| Compound | Case | Method | Remark | NQCC C_Q for ¹⁷O [MHz] |
|---|---|---|---|---|
| a-InGaZnO₄ model prepared by cooling at 270 K/ps | O atom (bonded to 1 In, 2 Ga and 1 Zn; 3.81 Å from the defect) at an O vacancy (charge +2; the missing O was bonded to 1 In and 2 Ga; nearest metals Ga at 2.1 Å, In at 2.2 Å, Ga at 2.4 Å, Zn at 3.0 Å and Ga at 3.0 Å) | HSE06 on r2SCAN geometries | such values missed their lab check; a learned potential made the glass; includes a lasting rearrangement of the glass | -2.04 |